Simulation summary

an extra La atom in amorphous SiBCN with 8% H (charge +1, mean over cells) was studied in DD-PBE0 on r²SCAN geometries (remark: not checked against measurements; the glass is a bond-switching model; the guest binds to a flaw of the glass in some cells; a lower path may be missing), where its E_m (10 Å, from lowest-energy site) equals 3.45 eV.
The initial uptake of (cyclopentadienyl)tris(dimethylamido)hafnium after the inhibitor butylphosphonic acid (100 Pa; a layer with a one-molecule gap in each cell wherever it stays) on Ru(0001) (clean) vs. a-HfO2 (6.7 OH nm⁻²) (precursor at 10 Pa) was studied in transition-state theory on rev-vdW-DF2//r²SCAN+rVV10 (no better than guessing on published processes) (remark: this method missed its lab check on sticking probabilities; first steps on ideal surfaces, not a film's selectivity; one patch of a glass that a learned potential made; this approach missed its lab check on selectivity; uptake on HfO2 is rough; uptake on Ru(0001) is rough), where its log10 of the ratio of the uptake rate on Ru(0001) to that on HfO2 at 150 °C equals -29.6 and its log10 of the ratio of the uptake rate on Ru(0001) to that on HfO2 at 250 °C equals -24.0.
Mo self-diffusion along the Σ9 (114)[1-10] symmetric tilt grain boundary in bcc Mo was studied in DFT-r2SCAN (remark: this method missed its lab check), where its E_vf of Mo equals 1.67 eV and its Mo self-interstitial formation energy equals 1.59 eV.
Within r²SCAN+rVV10//rev-vdW-DF2, cyclo[CH(O)CHCHCHCH]* → cyclo[CCHCH(O)CHCH]* + H* on Ir(211) (remark: the same calculation in rev-vdW-DF2 missed its lab check) is found to have an activation energy (E_a) relative to the adsorbed reactant state of 1.02 eV.
The etch step (*Si)2SiF2 + HCl(g) → (*Si)SiClF2 + *SiH (HCl breaking the Si-Si back bond; once the site has reacted with 1 HF) on Si(111), with one H on each top Si atom (1.15 nm² cell) was studied in r²SCAN+rVV10 (remark: not checked against measurements), where its pre-reaction adsorption energy, negative for a bound state equals -0.21 eV and its energy of the product relative to the separated reactants equals -0.68 eV.
The initial uptake of (cyclopentadienyl)trimethoxohafnium after the inhibitor acetylacetone (enol) (100 Pa; a layer with a one-molecule gap in each cell wherever it stays) on W(110) (clean) vs. a-SiO2 (4.1 OH nm⁻²) (precursor at 10 Pa) was studied in transition-state theory on rev-vdW-DF2//r²SCAN+rVV10 (no better than guessing on published processes) (remark: this method missed its lab check on sticking probabilities; first steps on ideal surfaces, not a film's selectivity; one patch of a glass that a learned potential made; the slab has a lower form; this approach missed its lab check on selectivity; uptake on W(110) is rough), where its log10 of the ratio of the uptake rate on W(110) to that on SiO2 at 150 °C equals -0.1, its log10 of the ratio of the uptake rate on W(110) to that on SiO2 at 250 °C equals -1.3 and its log10 of the ratio of the uptake rate on W(110) to that on SiO2 at 350 °C equals -1.6.
oxygen vacancy (V_O) close to the interface between amorphous Al2O3 and amorphous In3GaZn2O8 (4.2 Å into the amorphous In3GaZn2O8 from interface 2, at a site bonded to 3 In) was studied in DFT-r2SCAN (remark: one site in one model; one charge is only metastable; the defect moves or rebonds away from this site; not converged with the cell's size; a lower structure may be missing; the same calculation in HSE06 missed its lab check), where its Fermi level above the amorphous In3GaZn2O8 VBM at which charge states +2 and +1 have equal formation energy equals 2.57 eV.
Al2Pd5Y (I4/mmm) (r2SCAN structure) was studied in LAK + Boltzmann transport with a constant relaxation time (remark: the same calculation in r2SCAN missed its lab check on Hall coefficients for a constant mean free path; the mean Hall coefficient's sign depends on the scattering that is assumed; so anisotropic that a polycrystal's value can lie far from the mean), where its ordinary R_H (B ∥ a, B → 0, 295 K) equals -5.75 ×10⁻¹⁰ m³/C, its low-field ordinary Hall coefficient R_H at 295 K for B ∥ c equals 0.773 ×10⁻¹⁰ m³/C and its orientationally averaged weak-field ordinary Hall coefficient at 295 K equals -3.57 ×10⁻¹⁰ m³/C.
A C atom (bonded to 2 F and C, and to Ru of the surface; one of 2 alike) of intact adsorbed hexafluorobutadiene on bare RuAl(110) (coverage 1.00 per nm²) was studied in r²SCAN ΔSCF on r²SCAN+rVV10 geometries (remark: its lab check passed, but had no case like this; at best metastable, as a reacted form is lower), where its C 1s core-level binding energy relative to E_F (calibrated against one experimental peak) equals 287.68 eV.
Within PBEsol (partly with r²SCAN force constants) + T-matrix, a Zr dopant on an Al site (Zr_Al) in wurtzite AlN (charge +1) (remark: not checked against measurements; the defect's scattering is probably a little low; a weak resonance can come from the cell's size) is found to have a phonon-scattering resonance frequency f_res of 3.8 THz.
An O atom (bonded to 2 Ga and 1 Zn; 2.97 Å from the defect) at interstitial H (charge -1; as H on metal; nearest metals Zn at 1.7 Å, Ga at 1.7 Å, Ga at 3.1 Å, In at 3.4 Å and In at 3.4 Å) in amorphous InGaZnO4 (a-InGaZnO4) was studied in DFT-r2SCAN (remark: such values missed their lab check; a learned potential made the glass; usually not the lowest form at this charge; includes a lasting rearrangement of the glass), where its ¹⁷O quadrupolar coupling constant C_Q equals 3.53 MHz and its quadrupolar asymmetry parameter η_Q equals 0.85.
Within DFT-HSE06, an adatom of W on the Se face on free-standing monolayer WSSe (Janus 2H) (remark: the same atoms are lower as another defect; such sites, shapes and spins missed their lab check) is found to have a total magnetic moment (spin only) in charge state +1 of 5 μ_B, a total magnetic moment (spin only) in charge state 0 of 6 μ_B and a total magnetic moment (spin only) in charge state -1 of 5 μ_B.